Task: estimate the r2SCAN+U result for ScV2O6 in Cm, #8.
Answer: effective mass of electrons along the crystallographic b axis 1.8 m_0, electron effective mass at 12° from the a axis 13 m_0 and electron mass 12° off the ab-plane normal 36 m_0

Task: estimate the DFT (r2SCAN) result for BaLu2O4 in Cmcm.
Answer: conduction-band effective mass along a 0.34 m_0, effective mass of electrons along the crystallographic b axis 0.65 m_0 and effective mass of electrons along the crystallographic c axis 1.1 m_0

Task: estimate the r2SCAN+rVV10 result for SrPb3Br8 in R-3m, #166.
Answer: in-plane (ab) electron effective mass 0.48 m_0

Task: estimate the DFT (r2SCAN) result for Sr5Cr2N6 in C2/c, #15.
Answer: conduction-band effective mass along a 0.44 m_0, me* (⊥ ab) 0.73 m_0 and effective mass of electrons along the crystallographic b axis 2.5 m_0

Task: estimate the r2SCAN+U result for Sc2AlMoO6 in R3.
Answer: in-plane (ab) electron effective mass 3.9 m_0 and effective mass of electrons along the crystallographic c axis 5.0 m_0

Task: estimate the r2SCAN+rVV10 result for C16H18N2O3S in P-1, #2.
Answer: effective electron mass at 6° to the [01−1] direction 2.8 m_0 and electron effective mass at 10° from the a axis 8.4 m_0

Task: estimate the r2SCAN+rVV10 result for Li2SeO3 in P-1, #2.
Answer: effective electron mass at 24° to the [1−11] direction 0.69 m_0, effective electron mass at 12° to the [110] direction 1.7 m_0 and effective electron mass at 7° to the [1−1−1] direction 3.0 m_0

Q: What does DFT (r2SCAN) give for BaAg(SeO3)2 in C2/c, #15?
A: The effective mass of electrons along the crystallographic b axis is 2.0 m_0 and the me* (22° from a*) is 30 m_0.

Q: What does r2SCAN+rVV10 give for C8H12BClN4Se2Zn in P-1?
A: The effective electron mass at 17° to the [1−10] direction is 1.2 m_0, the effective electron mass at 13° to the [110] direction is 2.0 m_0 and the electron mass 7° off the ab-plane normal is 9.9 m_0.

Task: estimate the DFT (r2SCAN) result for FrKAu2 in Amm2, #38.
Answer: conduction-band effective mass along a 0.098 m_0, effective mass of electrons along the crystallographic c axis 0.35 m_0 and effective mass of electrons along the crystallographic b axis 0.49 m_0

Q: What does r2SCAN+U+rVV10 give for Fe(SO4)2 in C2/m, #12?
A: The effective electron mass at 17° to the [10−1] direction is 2.1 m_0 and the effective mass of electrons along the crystallographic b axis is 9.1 m_0.

Task: estimate the r2SCAN+U result for LiTl2V3F12 in R-3m.
Answer: in-plane (ab) electron effective mass 6.6 m_0 and effective mass of electrons along the crystallographic c axis 12 m_0

Q: What does r2SCAN+U give for Zn2MnO3 in Cc?
A: The electron effective mass perpendicular to the bc plane is 0.24 m_0, the effective mass of electrons along the crystallographic b axis is 0.24 m_0 and the effective mass of electrons along the crystallographic c axis is 0.25 m_0.

Task: estimate the r2SCAN+rVV10 result for C12H9Cl4NO2 in P-1, #2.
Answer: electron effective mass at 13° from the a axis 11 m_0 and effective electron mass at 19° to the [110] direction 44 m_0

Task: estimate the r2SCAN+rVV10 result for Rb3Tl3MgCl8 in R-3m, #166.
Answer: in-plane (ab) electron effective mass 1.6 m_0 and effective mass of electrons along the crystallographic c axis 1.1 m_0

As measured, In2Se3 (phase not stated) has an electron mass of 0.24 m_e.
Task: estimate the r2SCAN+rVV10 result for In2Se3 in C2/m.
Answer: effective electron mass at 22° to the [10−1] direction 0.11 m_0, effective mass of electrons along the crystallographic b axis 0.13 m_0 and effective electron mass at 8° to the [101] direction 0.23 m_0